Q: What does PET-MAD-S 1.6 (machine-learned potential) give for NaCaLaCl6 (P312)?
A: The ΔHf is -2.6 eV per atom.

Task: estimate the PBE result for Cs3LuCl3Br3 (R3m) (at p = 1 GPa) (remark: doubtful).
Answer: hole effective mass mh* harmonically averaged over directions 2.442 m_e